trigonal YSc3In2N6 in #156 by SOGGA → calculated VBM–CBM gap 0.4 eV
rhombohedral TlBiF4 in #166 by PBEsol → incompressibility 52 GPa
trigonal Cd3Zn3S2Se4 in #156, -0.8% uniaxial strain along [1-100] by PET-OMat-S (machine-learned potential) (remark: without LO-TO splitting) → highest-frequency Γ mode without LO–TO splitting 300 cm⁻¹
hexagonal BaTiAs2 in #194 by MS2 → density of states within about 0.2 eV of the Fermi energy 0.243 states/eV per atom
tetragonal Ti4CoPd in #123 by r²SCAN → net magnetic moment μ 0.1 μ_B/atom
tetragonal MgCdGe2P4 in #82 by PBEsol (remark: doubtful: two programs disagree under PBEsol) → electron band mass 0.19 m0
orthorhombic Na6TePo2 in #71 by r²SCAN → ⟨ε_∞⟩ 4.313, long-wavelength index of refraction (isotropic average) 2.077
monoclinic Te2PtS6 in #12 by rVV10 → ΔH_f -0.2 eV/atom
rhombohedral Sr3Ca3SnS8 in #166, +1.5% uniaxial strain along [11-20] by PBEsol → calculated direct gap E_g,dir 1.057 eV
BaLu2Ag3 in P4/mmm by vdW-DF2 → average volume per atom 27 Å^3/atom
trigonal MoSn3S7Se in #156 by mTASK → density of states within about 0.4 eV of the Fermi energy 0.189 states/eV per atom
rhombohedral Ir3Cu in #166, on the lattice of Ir3Pt by HSE06 → calculated VBM–CBM gap 0.0 eV